DFT results

Cr2O6OsRb (P6322) by r2SCAN with spin-orbit coupling in second variation => orbital magnetic moment of the most magnetic atom (r2SCAN) -0.025 μ_B
CoCr3Te6 (P-31c) by r2SCAN with spin-orbit coupling in second variation => orbital magnetic moment of the most magnetic atom (r2SCAN) 0.012 μ_B
CuMn3Po4 (P4/nmm) by r2SCAN with spin-orbit coupling in second variation => orbital magnetic moment of the most magnetic atom (r2SCAN) 0.105 μ_B
Co3Fe (P4/mmm) by r2SCAN with spin-orbit coupling in second variation => orbital magnetic moment of the most magnetic atom (r2SCAN) 0.045 μ_B
AuMn (P4/mmm) by r2SCAN with spin-orbit coupling in second variation => orbital magnetic moment of the most magnetic atom (r2SCAN) -0.011 μ_B
CrTeI (P21/m) by r2SCAN with spin-orbit coupling in second variation => orbital magnetic moment of the most magnetic atom (r2SCAN) 0.027 μ_B